First-principles data

With RPBE//rev-vdW-DF2, we obtain for SiI$_3$ adspecies on the Si termination of TaSi$_2$(10$\bar{1}$2) (remark: the same calculation in rev-vdW-DF2 missed its lab check; some starts fell apart, so it may be short-lived) a formation energy (against HI(g), SiH4(g) and H2(g)) of -2.13 eV. With RPBE//rev-vdW-DF2, we obtain for c-[C(CH(CH$_3$)$_2$)CHCHC(CH$_2$)CHCH] adsorbed on Ru(0001) (remark: the same calculation in rev-vdW-DF2 missed its lab check) a formation energy (against CH4(g) and H2(g)) of 9.84 eV. Calculations on COH* on the Si-terminated hexagonal MoSi$_2$(10$\bar{1}$1) surface with r2SCAN+rVV10//rev-vdW-DF2 (remark: the same calculation in rev-vdW-DF2 missed its lab check) yield a formation energy (against CH4(g), H2O(g) and H2(g)) of 2.08 eV. With optB88-vdW//rev-vdW-DF2, we obtain for CH3NCH adsorbed on N-terminated ε-TaN(10-11) (remark: the same calculation in rev-vdW-DF2 missed its lab check) a formation energy (against CH4(g), NH3(g) and H2(g)) of 0.01 eV. With RPBE//rev-vdW-DF2, we obtain for CH$_2$CHCH$_2$ on the (321) surface of molybdenum (remark: the same calculation in rev-vdW-DF2 missed its lab check) a formation energy (against CH4(g) and H2(g)) of 2.05 eV. Calculations on CCCCC adsorbed on Rh(111) with optB88-vdW//rev-vdW-DF2 (remark: the same calculation in rev-vdW-DF2 missed its lab check) yield a formation energy (against CH4(g) and H2(g)) of 8.68 eV. With DFT (r2SCAN), we obtain for the Cl_O defect in amorphous InGaZnO$_4$ (site-averaged, E$_F$ at the CBM, relative to ½Cl$_2$ and ½O$_2$) (remark: a learned potential made the glass; not checked against measurements) a formation energy (charge +1) of 1.55 eV. Calculations on interstitial O in amorphous In-Ga-Zn oxide (In:Ga:Zn = 2:1:3) (at a site where it rests at charge 0 as a peroxide ion, with O bonded to Zn at 1.95 Å, Zn at 1.97 Å, Zn at 2.43 Å, and O bonded to Zn at 1.95 Å, In at 2.22 Å, Fermi level at the conduction band minimum, against ½O2) with DFT (r2SCAN) (remark: a learned potential made the glass; not checked against measurements, and a related check on crystals missed; a single hole may be bound too weakly; one site in one model; a lower form of another sort isn't counted) yield a formation energy (charge -1) of 0.40 eV.